Computed values

Within r²SCAN, the point defect Va_Sc× (site 2 of 2) in Sc₄GeC₂Bi (P6̄m2, hexagonal) (supercell of 32 atoms) is found to have a density of electronic states g(E) within roughly 0.4 eV on either side of the Fermi level of 0.301 states/eV per atom.
The point defect W_Co in VCo₃ (Pm3̄m, cubic) (1/24 substitution) was studied in r²SCAN, where its density of electronic states g(E) within roughly 0.4 eV on either side of the Fermi level equals 0.843 states/eV per atom.
Within PBEsol, the point defect Tl_In in La₂Ir₄InGa₃ (P4̄m2, tetragonal) (1/4 substitution) is found to have a density of electronic states g(E) within roughly 0.4 eV on either side of the Fermi level of 0.485 states/eV per atom.
Within MS0, a neutral Pd vacancy (site 2 of 3) in Pd3NiSi4 (Pm) (32-atom cell) is found to have a density of electronic states g(E) within roughly 0.4 eV on either side of the Fermi level of 0.280 states/eV per atom.
Within PBEsol, the point defect Va_Ga× (5-fold site) in Y₂Ni₄Ga₃Si (P4̄m2, tetragonal) (supercell of 30 atoms) is found to have a density of electronic states g(E) within roughly 0.4 eV on either side of the Fermi level of 0.655 states/eV per atom.
The point defect Va_In× (4-fold site) in Ba₂Ag₃In₆ (P31m, trigonal) (supercell of 33 atoms) was studied in BEEF-vdW, where its density of electronic states g(E) within roughly 0.4 eV on either side of the Fermi level equals 0.549 states/eV per atom.
Within PBEsol, MgIn₇La₄Pt₂Li₂ (P1, triclinic) is found to have a density of electronic states g(E) within roughly 0.4 eV on either side of the Fermi level of 0.630 states/eV per atom.
The point defect Va_Ni× (13-fold site) in Ni₆Zn₂Ge (P6̄2m, hexagonal) (supercell of 27 atoms) was studied in r²SCAN+rVV10, where its density of electronic states g(E) within roughly 0.4 eV on either side of the Fermi level equals 0.824 states/eV per atom.
Within PBEsol, the point defect Va_Ta× (site 2 of 4) in Ta₄WC₂N₃ (P3m1, trigonal) (supercell of 40 atoms) is found to have a density of electronic states g(E) within roughly 0.4 eV on either side of the Fermi level of 0.243 states/eV per atom.
The point defect W_Nb in YNb₂Pd₉ (P4/mmm, tetragonal) (1/8 substitution) was studied in r²SCAN+SOC, where its density of electronic states g(E) within roughly 0.4 eV on either side of the Fermi level equals 0.840 states/eV per atom.
Within HSE06, Hf₃Zr₂TaN₆ (P3m1, trigonal) is found to have a density of electronic states g(E) within roughly 0.4 eV on either side of the Fermi level of 0.219 states/eV per atom.
The point defect Ti_Zr in face-centered cubic zirconium (1/27 substitution) was studied in rMS-RPBEl, where its density of electronic states g(E) within roughly 0.4 eV on either side of the Fermi level equals 1.464 states/eV per atom.
Co substituting for Si in Ir2Si (Pnma) (1 in 8) was studied in r²SCAN+rVV10, where its density of electronic states g(E) within roughly 0.4 eV on either side of the Fermi level equals 0.516 states/eV per atom, its spin polarization around the Fermi energy equals -5.07 %, its total spin magnetic moment of the cell equals 3.209 μ_B and its highest spin moment of any atom equals 2.186 μ_B.
The point defect Hfᵢ× in HfAgZn (P4/nmm, tetragonal) (supercell of 24 atoms) was studied in optPBE-vdW, where its density of electronic states g(E) within roughly 0.4 eV on either side of the Fermi level equals 0.523 states/eV per atom.
Within GFN1-xTB (tight binding), W substituting for Mo in Mo6BiSe8 (R-3) (1 in 12) is found to have a density of electronic states g(E) within roughly 0.4 eV on either side of the Fermi level of 0.828 states/eV per atom.
Y₃Sn₇ (Cmmm, orthorhombic) was studied in r²SCAN+D3(BJ)-ATM, where its density of electronic states g(E) within roughly 0.4 eV on either side of the Fermi level equals 0.370 states/eV per atom.
Within LDA, the point defect Fe_Pb× in Sr₂FePbO₆ (P2₁/c, monoclinic) (supercell of 40 atoms) (remark: not the ground state) is found to have a density of electronic states g(E) within roughly 0.4 eV on either side of the Fermi level of 0.229 states/eV per atom, a spin polarization around the Fermi energy of -25.06 %, a total spin magnetic moment of the cell of 18.79 μ_B and a highest spin moment of any atom of 3.007 μ_B.
Within r²SCAN+rVV10, the point defect Va_Al× (site 2 of 3) in PtNi₅Al₆ (P4/mmm, tetragonal) (supercell of 48 atoms) is found to have a density of electronic states g(E) within roughly 0.4 eV on either side of the Fermi level of 0.406 states/eV per atom.
The point defect Cd_Cu in Cu₂GeTe₃ (copper germanium telluride) (Imm2, orthorhombic) (doped with 25% cadmium) was studied in HSE12s, where its density of electronic states g(E) within roughly 0.4 eV on either side of the Fermi level equals 0.107 states/eV per atom.
The point defect Bi_Cu (site 1 of 2) in BaCu₃O₄ (Cmmm, orthorhombic) (doped with 8.33% bismuth) was studied in PBEsol, where its density of electronic states g(E) within roughly 0.4 eV on either side of the Fermi level equals 0.351 states/eV per atom, its spin polarization around the Fermi energy equals -1.39 %, its total spin magnetic moment of the cell equals 1.473 μ_B and its highest spin moment of any atom equals 0.180 μ_B.
CaLaPdCu (F4̄3m, cubic) was studied in BLYP, where its density of electronic states g(E) within roughly 0.4 eV on either side of the Fermi level equals 0.664 states/eV per atom.
Within r²SCAN, Te substituting for Se in Cu2PSe4 (I-42m) (1 in 20) is found to have a density of electronic states g(E) within roughly 0.4 eV on either side of the Fermi level of 0.637 states/eV per atom.
Within r²SCAN+SOC, a neutral Ag-on-Cl antisite (5-fold site) in CsAgCl3 (I4/mmm) (40-atom cell) is found to have a density of electronic states g(E) within roughly 0.4 eV on either side of the Fermi level of 0.247 states/eV per atom.
W3Mo3Al2 (Pmm2) was studied in LDA, where its density of electronic states g(E) within roughly 0.4 eV on either side of the Fermi level equals 0.406 states/eV per atom.
Within r²SCAN+D3(BJ)-ATM+SOC, the point defect Si_Ge in TiCu₂Ge (P4/mmm, tetragonal) (doped with 12.5% silicon) is found to have a density of electronic states g(E) within roughly 0.4 eV on either side of the Fermi level of 0.541 states/eV per atom.
Within r²SCAN, the point defect Ta_Sc in Mg₂ScPd (Cmcm, orthorhombic) (1/6 substitution) is found to have a density of electronic states g(E) within roughly 0.4 eV on either side of the Fermi level of 0.630 states/eV per atom.
The point defect As_Sn in CaPtSn (P31m, trigonal) (1/9 substitution) was studied in rev-vdW-DF2, where its density of electronic states g(E) within roughly 0.4 eV on either side of the Fermi level equals 0.476 states/eV per atom.
Within r²SCAN, the point defect Va_In× in Fe₃In (P6₃/mmc, hexagonal) (supercell of 24 atoms) is found to have a density of electronic states g(E) within roughly 0.4 eV on either side of the Fermi level of 0.680 states/eV per atom, a spin polarization around the Fermi energy of -47.79 %, a total spin magnetic moment of the cell of 48 μ_B and a highest spin moment of any atom of 2.798 μ_B.
Within HSE12, Y₆Co₂Zn (Immm, orthorhombic) is found to have a density of electronic states g(E) within roughly 0.4 eV on either side of the Fermi level of 0.653 states/eV per atom.
A neutral vanadium antisite on the P site (9-fold site) in VNiP (P6̄2m, hexagonal) (supercell of 27 atoms) was studied in r²SCAN, where its density of electronic states g(E) within roughly 0.4 eV on either side of the Fermi level equals 0.895 states/eV per atom.
Within HSE06, CoNiB (Fdd2, orthorhombic) is found to have a density of electronic states g(E) within roughly 0.4 eV on either side of the Fermi level of 0.404 states/eV per atom.
The point defect Heᵢ× in Ag₃SeF₂ (Immm, orthorhombic) (supercell of 30 atoms) was studied in HISS, where its density of electronic states g(E) within roughly 0.4 eV on either side of the Fermi level equals 0.155 states/eV per atom.